magnesium vanadium oxide (Mg4VO5) (I4/m), (001)-oriented surface by RPBE -> energy of hydrogen adsorption with the revised Perdew–Burke–Ernzerhof (RPBE) functional -0.29 eV